DFT results

Task: estimate the HSE result for V_N near the SiO₂/GaN(11̄00) interface (within GaN, 0.5 Å from interface no. 1) (remark: one site in one model; the defect moves or rebonds away from this site; includes a wider rearrangement of the stack; this method missed its lab check).
Answer: thermodynamic charge transition level ε(+3/+1) referenced to the GaN valence band maximum 1.71 eV

Q: What does HISS give for a Ga dangling bond (backed by three N) with Mg in place of the Ga near the interface of Si3N4 on the polar faces of GaN (0.6 Å into the GaN from interface 1, the Ga face, (0001), of GaN against Si3N4) (remark: one site in one model; a metastable level in HSE06; the same calculation in HSE06 missed its lab check)?
A: The thermodynamic charge transition level ε(0/-1) referenced to the GaN valence band maximum is 4.02 eV.